Calculated properties

MgB2Ge2 (Pnnm) was studied in DFT-PBE (remark: doubtful), where its electronic density of states near the Fermi level (within about 0.2 eV) equals 0.104 states/eV per atom.
Within DFT (r2SCAN), AlNW (P4/nmm) is found to have an electronic density of states near the Fermi level (within about 0.2 eV) of 0.263 states/eV per atom.
C<sub>2</sub>Nb (P6/mmm) was studied in DFT-PBE, where its electronic density of states near the Fermi level (within about 0.2 eV) equals 0.458 states/eV per atom and its avg. Fermi velocity v<sub>F</sub> equals 8.047 10⁵ m/s.
Within DFT (r2SCAN), MgSiAs2 (R-3m) is found to have an electronic density of states near the Fermi level (within about 0.2 eV) of 0.382 states/eV per atom and an avg. Fermi velocity v<sub>F</sub> of 6.448 10⁵ m/s.
Within rev-vdW-DF2, MgCuO2 (P4mm, #99) is found to have an electronic density of states near the Fermi level (within about 0.2 eV) of 0.180 states/eV per atom and an avg. Fermi velocity v<sub>F</sub> of 6.391 10⁵ m/s.
antiperovskite CCo<sub>3</sub>Sn (+2.4% isotropic strain within the (001) plane) was studied in WC, where its electronic density of states near the Fermi level (within about 0.2 eV) equals 0.809 states/eV per atom, its near-E<sub>F</sub> spin polarization equals -18.37 %, its highest spin magnetic moment among all atomic sites equals 0.616 Bohr magnetons, its energy relative to the unstrained structure equals 15.56 meV per atom and its average in-plane stress (tensile positive) equals 9.212 GPa.
GaIn<sub>3</sub>Sb<sub>4</sub> (P3m1) was studied in DFT-PBEsol (remark: doubtful), where its electronic density of states near the Fermi level (within about 0.2 eV) equals 0.029 states/eV per atom.
Within PW91, C<sub>4</sub>NbTa<sub>3</sub> (C2/m) is found to have an electronic density of states near the Fermi level (within about 0.2 eV) of 0.342 states/eV per atom.
Within r²SCAN+D3(BJ), CuGaBTe4 (I-4) is found to have an electronic density of states near the Fermi level (within about 0.2 eV) of 0.382 states/eV per atom.
Within DFT-PBE, InSb (P4/mmm) (under an applied pressure of 1 GPa) is found to have an electronic density of states near the Fermi level (within about 0.2 eV) of 0.517 states/eV per atom and an avg. Fermi velocity v<sub>F</sub> of 11.06 10⁵ m/s.
N<sub>5</sub>Sc<sub>3</sub>Y<sub>2</sub> (I4/mmm) (lattice parameters set to Sc<sub>3</sub>In<sub>2</sub>N<sub>5</sub> values) was studied in DFT-PBE, where its electronic density of states near the Fermi level (within about 0.2 eV) equals 0.028 states/eV per atom.
Within DFT (LDA), GaN<sub>2</sub>Y (P4/mmm) (remark: doubtful) is found to have an electronic density of states near the Fermi level (within about 0.2 eV) of 0.149 states/eV per atom.